Computed values

Task: estimate the r2SCAN result for a (001) slab of monoclinic ordered CsHg₀.₇₅Zn₀.₂₅InTe₃ (C2/c, no. 15).
Answer: ionization potential 4.6 eV

Task: estimate the r²SCAN, from the optical spectrum result for trigonal ZnB₄N₄ (P-3m1, no. 164).
Answer: plasma energy of the free electrons 3.06 eV

Q: What does r²SCAN+rVV10 give for ZnIn4ON4 (R3m)?
A: The density is 6.68 g/cm³, the energy above competing phases is 40 meV/atom and the cohesive energy is 3.84 eV/atom.

Task: estimate the r2SCAN result for a (211) slab of orthorhombic magnesium nitride (Pbcn, no. 60).
Answer: surface energy 1.6 J/m²